* Tl₂CdSnSe₄ (I4̄2m): r²SCAN+rVV10 DOS effective mass md* of the conduction band 0.52 m_0, effective DOS Nc (T = 300 K) 9.4e+18 cm⁻³, energy of the next conduction band above the lowest one 0.92 eV, effective hole mass 0.50 m_0, m*_DOS,h 0.59 m_0, valence band effective density of states Nv at room temperature 1.2e+19 cm⁻³
* Na2Ru(NO)(NO2)4(OH)·2H2O (C2/m): DFT (r2SCAN) VB1–VB2 splitting 0.00 eV